Calculated properties

Formula	Symmetry	System	Functional	Remark	Result	experiment
Fe2Li3SbO6	Cm, #8	-	r²SCAN+U	-	largest local moment 3.45 Bohr magnetons; saturation magnetization 0.00 T; lowest energy among non-FM spin configurations, referenced to FM -3 meV per magnetic atom	-
GaMn	I41/amd, #141	-	r2SCAN	-	ρ 7.35 g/cm³; crystal binding energy relative to isolated atoms 3.24 eV/atom; DOS(E_F) 0.297 per eV per atom	-
Al2Ru3MnZr6O2	R-3m, #166	-	PBEsol	-	ρ 7.78 g/cm³; decomposition energy (negative if stable) 8 meV atom⁻¹; DOS(E_F) 0.64 per eV per atom	-
Zn2Fe2C	P-3m1, #164	-	r2SCAN	-	net spin moment 0.64 μB per atom	-
Ir2Ag2O5	Cmc21, #36	-	r2SCAN	-	calculated band gap E_g 0.00 eV	-
RuCuO3	R3c, #161	-	r2SCAN	-	largest local moment 1.14 Bohr magnetons; saturation magnetization 0.68 T; magnitude of the spin polarisation P at the Fermi energy 100 %; lowest energy among non-FM spin configurations, referenced to FM 13 meV per magnetic atom	-
Ti2TaS5	P63/mmc	-	r²SCAN+rVV10	the magnetic order is undecided	largest local moment 0.56 Bohr magnetons; saturation magnetization 0.13 T; magnitude of the spin polarisation P at the Fermi energy 26 %; lowest energy among non-FM spin configurations, referenced to FM 0.0 meV per magnetic atom	-
GaSc2O4	Pc, #7	-	r2SCAN	-	cell volume per atom 12.7 Å³ per atom	-
BeCoV2B6	Amm2, #38	-	r2SCAN	-	E_f -0.50 eV/atom	-
Sn5C	P-3m1	-	r2SCAN	-	cell volume per atom 32.6 Å³ per atom	-
HfN2	I4/mcm, #140	-	r2SCAN	-	calculated band gap E_g 0.00 eV	-
FeSi3	Fmmm, #69	-	r2SCAN	-	E_f -0.12 eV/atom	-
VCrF7	P-1, #2	-	r²SCAN+U+rVV10	-	cell volume per atom 11.8 Å³ per atom	-
Ni3Al2O8	C2/m	-	r2SCAN	-	cell volume per atom 9.1 Å³ per atom	-
Al2ZnTe4	I-4, #82	-	r²SCAN+rVV10	-	cell volume per atom 30.4 Å³ per atom	-
Fe3K4BO8	Cc, #9	-	r²SCAN+U	-	shear modulus 32 GPa; Young modulus 81 GPa	-
Ga2ZnAs2	Pm, #6	-	r²SCAN+rVV10	-	cell volume per atom 21.2 Å³ per atom	-
GaC3N5	P1	-	r²SCAN+rVV10	-	ρ 2.03 g/cm³; decomposition energy (negative if stable) 146 meV atom⁻¹; crystal binding energy relative to isolated atoms 5.60 eV/atom; DOS(E_F) 0.00 per eV per atom	-
TlRuO4	P2	-	r2SCAN	-	largest local moment 1.41 Bohr magnetons; saturation magnetization 0.06 T; magnitude of the spin polarisation P at the Fermi energy 66 %; lowest energy among non-FM spin configurations, referenced to FM -100 meV per magnetic atom	-
Co5Mo4LiGe5(121) slab	I-4, #82	NM calculation	r²SCAN+rVV10	may be polar	surface energy per unit area 2.50 J/m²	-
AlSc2N3	R3m, #160	-	r2SCAN	-	E_f -1.81 eV/atom	-
β-B2O3(010) slab	-	-	r²SCAN+rVV10	-	surface energy per unit area 0.83 J/m²	B2O3 (phase not stated): mean surface energy 0.096 J/m² (solid)
ScHf2N	C2221	-	r2SCAN	-	ρ 9.83 g/cm³; decomposition energy (negative if stable) 108 meV atom⁻¹; crystal binding energy relative to isolated atoms 6.38 eV/atom; DOS(E_F) 0.70 per eV per atom	-
RhFeLa2Te6	Pmn21, #31	-	r²SCAN+rVV10	-	cell volume per atom 27.1 Å³ per atom	-
GaInS	P31m, #157	-	r²SCAN+rVV10	-	E_f -0.33 eV/atom	-
TiPtF7	P1, #1	-	r²SCAN+rVV10	-	cell volume per atom 13.0 Å³ per atom	-
NbAlBeMgN4	Pc, #7	-	r2SCAN	-	shear modulus 82 GPa; Young modulus 212 GPa	-
Mo2Ta5C5	I4/mmm, #139	-	r2SCAN	-	net spin moment 0.00 μB per atom	-
keutschite (Cu2AgAsS4)	-	-	r2SCAN	-	cell volume per atom 19.4 Å³ per atom	-
Al8Fe3Mn	C222, #21	-	r2SCAN	-	E_f -0.20 eV/atom	-
ZrCr2GeSe6	Fdd2, #43	-	r2SCAN	-	ρ 5.34 g/cm³; decomposition energy (negative if stable) 59 meV atom⁻¹; crystal binding energy relative to isolated atoms 4.06 eV/atom	-
Gd2PdAuSe5	P21/c	-	r²SCAN+rVV10	-	E_f -1.22 eV/atom	-